Calculated properties

- YMgAl [P-62m, hexagonal]: r2SCAN D_calc 3.27 g/cm3, formation energy with respect to competing phases -18 meV atom⁻¹, cohesive energy 3.51 eV per atom, density of states at the Fermi level 0.16 per eV per atom
- LaB2N3 [P6_3/mcm, hexagonal]: r2SCAN D_calc 4.85 g/cm3, formation energy with respect to competing phases 39 meV atom⁻¹, cohesive energy 6.58 eV per atom
- SrHF [P42/mmc]: optB86b-vdW D_calc 3.65 g/cm3, formation energy with respect to competing phases 19 meV atom⁻¹
- chalcopyrite CdGeAs2 [I-42d]: r2SCAN+rVV10 D_calc 5.58 g/cm3, formation energy with respect to competing phases -15 meV atom⁻¹, cohesive energy 3.01 eV per atom [lab value: density 5.6 g/cm³ (chalcopyrite, pycnometric)]
- Sc2BCl2 [P-3m1, trigonal]: r2SCAN+rVV10 D_calc 2.99 g/cm3, cohesive energy 5.04 eV per atom, density of states at the Fermi level 0.303 per eV per atom
- Na2CaTl [P4mm, tetragonal]: r2SCAN+rVV10 D_calc 3.69 g/cm3, formation energy with respect to competing phases 60 meV atom⁻¹, cohesive energy 1.92 eV per atom, density of states at the Fermi level 0.49 per eV per atom
- CuInSnTe4 [I-4, tetragonal]: r2SCAN+rVV10 D_calc 5.87 g/cm3, formation energy with respect to competing phases 12 meV atom⁻¹, cohesive energy 3.16 eV per atom
- LiCrSnSe4 [P2/m, monoclinic]: r2SCAN+rVV10 D_calc 5.26 g/cm3, formation energy with respect to competing phases 15 meV atom⁻¹, cohesive energy 3.63 eV per atom